DFT results

Calculations on non-polar orthorhombic Hf₀.₅Zr₀.₅O₂ (space group Pbcn) doped with 3.12 cat.% Pb and charge-balanced by oxygen vacancies on 1.56% of oxygen sites (zero stress, one Zr₁₆Hf₁₅PbO₆₃ special quasirandom structure (SQS)) with r2SCAN+rVV10 yield an average Bader charge of Pb of 1.37 e, an average Bader charge of Hf of 2.73 e, an average Bader charge of Zr of 2.70 e and an average Bader charge of O of -1.36 e.